## β-Si3N4(0001) with 6.0 OH and 6.0 NH per nm², carrying the product of O-H* + Mo(PhEt)2 → O-Mo(PhEt)(PhEt·H)*, H2 adsorbed, 1.50 nm² cell
r2SCAN+rVV10 results
remark: the reference surface relaxed to a lower form; the slab has a lower form
d(H_ads–O_surf), shortest: 2.59 angstrom
net Bader charge on the adsorbed molecule: 0.00 e

## AlN(0001), with NH2 on three in four of the top Al atoms and NH3 on the rest, carrying the product of N-H* + MoO2(acac)2 → N-MoO(OH)(acac)2*, H2 adsorbed, 1.00 nm² cell
r2SCAN+rVV10 results
remark: the polar slab has an unscreened field; the precursor's own reaction is doubtful; the reference surface relaxed to a lower form
d(H_ads–O_surf), shortest: 2.39 angstrom
net Bader charge on the adsorbed molecule: 0.00 e

## amorphous WO3 with 4.1 OH per nm² (a model of tungsten's native oxide), carrying the product of O-H* + Mo(NtBu)2(NMe2)2 → O-Mo(NtBu)2(NMe2)* + HNMe2, H2 adsorbed, 1.46 nm² cell
r2SCAN+rVV10 results
remark: one patch of a glass that a learned potential made; the precursor's own reaction is doubtful
d(H_ads–O_surf), shortest: 2.68 angstrom
net Bader charge on the adsorbed molecule: 0.01 e

## amorphous SiO2 film surface with an areal OH density of 4.1/nm², H2 adsorbed on a full inhibitor layer of (dimethylamino)dimethyl(octyl)silane (bound by SiMe2(nOct)(NMe2) + H* → SiC10H23* + C2H7N; 2.8 per nm²), 1.45 nm² cell
r2SCAN+rVV10 results
remark: one patch of a glass that a learned potential made; the reference surface relaxed to a lower form; the slab has a lower form
d(H_ads–O_surf), shortest: 2.51 angstrom
net Bader charge on the adsorbed molecule: 0.00 e

## OH-functionalized 4H-SiC(0001) with one group on each top-layer Si atom, bis(ethylbenzene)molybdenum adsorbed, 0.98 nm² cell
r2SCAN+rVV10 results
remark: an electron probably moves on adsorption; on the hexagonally stacked one of this polytype's two terraces
d(H_ads–O_surf), shortest: 2.29 angstrom
net Bader charge on the adsorbed molecule: 0.04 e

## OH-terminated amorphous HfO2 (6.7 groups/nm²) bearing O-Ru(PhEt)(Et-chd·H)* formed from Ru(PhEt)(Et-chd) and O-H*, H2 adsorbed, 1.19 nm² cell
r2SCAN+rVV10 results
remark: one patch of a glass that a learned potential made; the precursor's own reaction is doubtful
d(H_ads–O_surf), shortest: 2.50 angstrom
net Bader charge on the adsorbed molecule: -0.01 e